At the r2SCAN level, a free-standing 1.19 nm thick (101) film of MoSi2 in #139 (12-atomic-layer slab, Si-terminated on both sides, unrelaxed spacing of 0.99 Å to the subsurface Mo layer, ordered O adlayer of 7.4 atoms/nm² on the top surface) shows a density of states at the Fermi energy per conductor atom of 0.599 states/(eV atom).
According to B2GP-PLYP-D3(BJ)//ωB97X-D3(BJ), the gas-phase dissociation Ti(OtBu)4 → Ti(OtBu)3 + OtBu (remark: not checked against measurements) has a D_0 of 4.45 eV.
At the r2SCAN level, Hf0.5Zr0.5O2:Pr (18.8 cat%) in the monoclinic P21/c phase with compensating V_O on 4.69% of sites (stress-free, Hf13Zr13Pr6O61 SQS supercell, one configuration) (remark: not checked against measurements; the monoclinic phase is strongly distorted) shows a pseudocubic short-axis length of 5.242 Å, a length of the middle pseudocubic axis of 5.270 Å and a largest pseudocubic lattice parameter of 5.396 Å.
At the HSE06 level, Ni on Sn's site in rutile SnO2 in P42/mnm (charge +1, spin 1/2, about C2v symmetry, nucleus: Sn with 6 O at 2.06 to 2.09 Å, 4.89 Å from the atom with the most spin, mean of 4 alike) shows a site spin magnetisation (Voronoi-cell integration) of 0.000 electrons.
At the PBE0-D3(BJ) on r2SCAN+rVV10 geometries level, the reaction Ge-S + HCl → Ge-Cl + H-S of one molecule with one Ge-S bond in GeS2 (amorphous) (breaking one 2.15 Å bond, chosen for its low saddle-point energy, between an attacked Ge with 3 S ligands and a leaving S linking 2 Ge at an angle of 105°) (remark: a learned potential made the glass) shows a calculated gamma-point energy gap of the simulation cell before exposure to the molecule of 2.79 eV.
According to HSE06 ΔSCF on r2SCAN+rVV10 geometries, a surface Si atom (bonded to 3 N, and to Cl of the adsorbate; 0.3 Å below the adsorbate-free surface's top heavy atom; Si-N 1.60 to 1.77 Å, Si-adsorbate Cl 2.19 Å) beside intact adsorbed Si2Cl6 on bare (0001) face of beta-Si3N4 (coverage = 0.67/nm2) (remark: its lab check passed, but had no case like this; the surface is metastable, as it has a lower form; partly dissociated, with a bond stretched by over 18%; at best metastable, as a reacted form is lower) has a Si 2p3/2 core-level binding energy (CLBE, from the surface's pre-adsorption vacuum level, aligned to one measured peak) of 106.97 eV and a silicon 2p3/2 core-electron binding energy shift (ΔCEBE) from the same level in the substrate of 0.15 eV.
According to HSE06 on r2SCAN geometries, an O atom (bonded to 3 In and 1 Zn; 2.63 Å from the defect) at an O vacancy holding one H (charge +1; as H on metal; the missing O was bonded to 4 In and 1 Zn; nearest metals Zn at 2.1 Å, In at 2.3 Å, In at 2.3 Å, In at 2.5 Å and In at 2.7 Å) in non-crystalline In-Zn oxide of metal composition In:Zn = 2:1 (remark: such values missed their lab check; a learned potential made the glass; the sign means little, as η is near 1) has an oxygen-17 quadrupolar coupling C_Q of 1.19 MHz.
At the HSE06 ΔSCF on r2SCAN+rVV10 geometries level, a Ti atom (in C9H21O3Ti; bonded to 3 O, and to 2 O of the surface) of the adsorbed product of the step O-H* + Ti(OiPr)4 → O-Ti(OiPr)3* + iPrOH on amorphous HfO2 with 6.7 OH per nm² (coverage 0.84 per nm²) (remark: not checked against measurements; one small patch, and a learned potential made the glass; the product may have lower forms; less sure for a transition metal in a compound) shows a core-level Ti 2p3/2 binding-energy shift (relative to Ti bonded to 4 O in gaseous Ti(OiPr)4) of -0.55 eV.
At the HSE06 on r2SCAN+rVV10 geometries level, Ba-doped polar orthorhombic Hf0.5Zr0.5O2 (Pca2₁) with Ba on 6.25% of cation sites and charge-compensating vacancies on 3.12% of O sites (epitaxially strained to the (111) plane of the polar phase at 0% biaxial strain, in its own lowest-energy orientation, single Hf15Zr15Ba2O62 SQS) (remark: not checked against measurements) shows an energy relative to the polar orthorhombic Pca2_1 film of 0.0 meV per formula unit.
According to PBEsol (partly with r2SCAN force constants) + T-matrix, a vacancy on O's site in monoclinic ZrO2 in #14 (fourfold-coordinated O site, +2 charge state) (remark: not checked against measurements; the defect's scattering is probably a little low; a charged defect's resonance can depend on the cell's size; the host's anharmonic force constants fit less well than usual; a lower structure may have been missed; this charge state may not be the stable one) has a lowest phonon scattering resonance frequency (sharp or broad) from phase-shift analysis of 5.8 THz.
According to transition-state theory on rev-vdW-DF2//r2SCAN+rVV10, the reaction O-H* + O-Y(OH)2* → (O)2Y(OH)* + H2O (condensation; following O-H* + YCp3 → O-Y(C5H5)2* + CpH and then O-Y(C5H5)2* + H2O → O-Y(C5H5)(OH)* + CpH and then O-Y(C5H5)(OH)* + H2O → O-Y(OH)2* + CpH; the grafted Y is bonded to two O and one OH of the surface) on amorphous SiO2 with 4.1 × 10¹⁴ OH groups/cm² (lateral cell size 1.45 nm²) (remark: not checked against measurements; a surface group had already gained or lost an atom, unlike in the equation; may be largely strain; one patch of a glass that a learned potential made; the products lie above the transition state; the starting fragment isn't quite the equation's; this method's largest rise lies between other states) has a log₁₀ k from the initial state at 100 °C, with k in s⁻¹ of 11.1, a log₁₀ k from the initial state at 200 °C, with k in s⁻¹ of 11.3, a log₁₀ k from the initial state at 300 °C, with k in s⁻¹ of 11.4 and a log₁₀ k from the initial state at 400 °C, with k in s⁻¹ of 11.5.
At the HSE06 ΔSCF level, an N atom (bonded to 2 Al at 1.90 to 1.91 Å and 2 Ga at 1.95 to 1.97 Å; 3.2 Å from the defect's centre; 4.1 Å into the Al0.25Ga0.75N from the interface at the Ga face (0001) of Al0.25Ga0.75N) at an N vacancy (charge +1; 4.0 Å into the Al0.25Ga0.75N from the interface at the Ga face (0001) of Al0.25Ga0.75N) in a stack of Al2O3 film on the Al0.25Ga0.75N(0001) substrate (remark: atoms' shifts narrowly missed their lab check; one small model of the interface; the glass has partly ordered) shows a N 1s binding energy minus its average over interior sites of the Al0.25Ga0.75N without the defect of 0.27 eV.